First-principles data

Crystal  Case  Method  Remark  Result
low-density amorphous InGaZnO4 (4.75 g/cm³)  O atom (of a hydroxyl; neighbours In at 2.20 Å (which has 4 O), In at 2.25 Å (5 O), In at 2.34 Å (6 O); H at 0.972 Å; 0.97 Å from the defect) at interstitial H (charge +1; as a hydroxyl; nearest metals In at 2.5 Å, In at 2.6 Å, In at 2.7 Å, Zn at 2.9 Å and Ga at 3.2 Å), broadening of 1 eV, energy axis shifted so the ZnO peak matches experiment  LAK with a full core hole on r2SCAN geometries  not checked against measurements; a learned potential made the glass  σ_peak (O K-edge absorption, 1st of 2 peaks) 1.40 Mb; maximum cross-section σ_max of O K-edge absorption peak 2 of 2 0.90 Mb
silicon–carbon bond rupture by OH⁻ together with N(CH3)4⁺ in water for the Si(OH)F2–CH3 cluster representing a low-k organosilicate  3 extra explicit H2O, [preassociated etchant] = 1 M, associative mechanism  ωB97M-V/C-PCM//B3LYP-D4  this method missed its lab check; the change with temperature is unreliable  log₁₀(k_TST/s⁻¹) per bond (80 °C, [preassociated etchant] = 1 M) -8.7
Al(Me-amd)I2 adsorption on the Al/Ir-terminated (110) surface of IrAl  Me-amd: N,N'-dimethylacetamidinate  detailed balance with unit sticking on r2SCAN+rVV10//rev-vdW-DF2  the same calculation in rev-vdW-DF2 missed its lab check on binding energies; an adsorbate has partly split; some starts fell apart, so it may be short-lived  log10(k_des/s⁻¹) at 400 °C -0.4
TiN(100) (clean surface)  Zr atom (in C9H17N2Zr; bonded to 2 N and 5 C, and to N of the surface) of the adsorbed product of the step ZrCp(NMe2)3 → Zr(C5H5)(NMe2)2* + NMe2*, adsorbed at an areal density of 0.86/nm²  RPBE ΔSCF on r2SCAN+rVV10 geometries  not checked against measurements; the program warned about the relaxation's electronic state; the product may have lower forms; less sure for a transition metal in a compound  core-level Zr 3d5/2 binding-energy shift (relative to Zr bonded to 3 N and 5 C in gaseous ZrCp(NMe2)3, after adding the adsorbate-free surface's work function) -2.69 eV
Pd adsorbed on free-standing monolayer 1T-PtS2  -  rev-vdW-DF2  not checked against measurements  binding energy of the free neutral atom to the sheet (positive if bound) 2.45 eV
an extra V atom in amorphous NbN  relaxed from the largest voids, mean over sites  r2SCAN  not checked against measurements; a learned potential made the glass; the glass settled further at some sites  dissolution energy relative to bulk V -0.54 eV
zinc-blende ZnS(110) with 1 H2S per top Zn (⅓ dissociated into SH and H)  O atom (bonded to Mo; accepting an H bond from S; one of 2 alike) of intact adsorbed MoO2Cl2, adsorbed at an areal density of 0.82/nm²  r2SCAN ΔSCF on r2SCAN+rVV10 geometries  its lab check passed, but had no case like this; the surface is metastable, as it has a lower form; less sure, as electrons probably drifted into a level that the hole pulls down  EB(O 1s) (adsorbate-free surface E_vac = 0, calibrated to one experimental line) 535.87 eV
clean (111) surface of aluminum  C atom (in C8H13Pt; bonded to 3 C and Pt) of the adsorbed product of the step Pt(MeCp)Me3 → Pt(MeCp)Me2* + Me*, adsorbed at an areal density of 0.91/nm²  PBEsol ΔSCF on r2SCAN+rVV10 geometries  not checked against measurements; the product may have lower forms; a charge-transfer final state, so the main line may lie higher  core-level C 1s binding-energy shift (relative to C bonded to 3 C and Pt in gaseous Pt(MeCp)Me3, after adding the adsorbate-free surface's work function) -1.45 eV